* 1T-VTe₂: PBEsol maximum local magnetic moment 0.79 μ_B, magnetization 0.00 T, magnitude of the spin polarization at the Fermi level 0.0 %, energy of the lowest non-ferromagnetic order relative to the ferromagnetic state -6 meV per magnetic atom
* Mg₂FeRh₅B₂ (P4/mbm, #127): r2SCAN (remark: the magnetic order is undecided) maximum local magnetic moment 3.40 μ_B, magnetization 0.00 T, magnitude of the spin polarization at the Fermi level 0.0 %, energy of the lowest non-ferromagnetic order relative to the ferromagnetic state -3 meV per magnetic atom
* BaIrO3 (Pnma): PBE maximum local magnetic moment 0.09 μ_B, magnetization 0.00 T, magnitude of the spin polarization at the Fermi level 0.0 %, energy of the lowest non-ferromagnetic order relative to the ferromagnetic state -3 meV per magnetic atom; vs expt.: BaIrO3 (9R, C2/m): saturation moment per atom 0.006 μB (single crystal, weak ferromagnetism, approximate, below Tc)
* UIrIn (P-62m): r2SCAN maximum local magnetic moment 2.14 μ_B, magnetization 0.00 T, magnitude of the spin polarization at the Fermi level 0.0 %, energy of the lowest non-ferromagnetic order relative to the ferromagnetic state -48 meV per magnetic atom